DFT results

Within r²SCAN, the N-for-O substitution in amorphous Ga-Zn oxide with 5 Ga to every 1 Zn (remark: a learned potential made the glass; not checked against measurements, and a related check on crystals missed; a single hole may be bound too weakly) is found to have a standard deviation over sites of the effective correlation energy U of 0.47 eV.